DFT results

Compound, Space group, System, Method, Surface energy [J/m2]
cubic ordered VW0.5Mo0.5(110) surface, Fm-3m, -, r²SCAN, 3.01
β-Ti2Se(100) surface, -, -, r²SCAN, 1.17
tetragonal NaTl3Se4(310) surface, P4/mcc, -, r2SCAN+rVV10, 0.40
Co2PdNb4Te12, C2/m, "(20-1) surface, no spin", r2SCAN+rVV10, 0.19
Fe3Ge2, R-3m, (01-12) surface, r²SCAN, 1.45
cubic ScNi4Zn(110) surface, F-43m, spin-restricted, r²SCAN, 2.14
hexagonal Ca3SbBO3(10-12) surface, P63/mmc, -, r²SCAN, 0.98
cubic Ti6Ni7Al16(110) surface, Fm-3m, spin-restricted, r²SCAN, 1.93